Calculated properties

Q: What does HSE06@PBE give for SnPbSSe(11-20) (space group R3m, no. 160) (6.3 Å slab)?
A: The calculated minimum direct energy gap is 1.064 eV.

Task: estimate the RPBE result for NbTa5C6 (space group P2/m, no. 10).
Answer: DOS near E_F (about ±0.4 eV) 0.325 states/eV per atom